According to DFT-PBEsol, S replacing As (S_As) (next to 2 Ga and 2 In) in GaIn2As3 (I-4m2, no. 119) (substituted fraction x = 1/15) has a substitutional energy of -0.01 eV.
At the DFT-PBE level, F replacing O (F_O) (next to 1 Nb) in NbFeBa2O6 (P4/mmm, no. 123) (16.7% F doping) shows a N(E) within ~0.4 eV of E_F of 0.244 states/eV per atom, a spin polarisation near the Fermi level of -56.38 %, a cell spin magnetic moment of 3.598 μ_B and a maximum spin magnetic moment on a single atom of 3.255 μ_B.
According to DFT-PBEsol, Nb2Zr3HfC3N3 (Pm, no. 6) has an enthalpy of formation of -1.37 eV atom⁻¹.
At the DFT-PBEsol level, a neutral Mo vacancy defect (v_Mo) (site 1 of 2) in Mo2Ta2CN3 (P3m1, no. 156) (vs. pure elements, 32 atoms/cell) shows an energy of formation of 2.47 eV.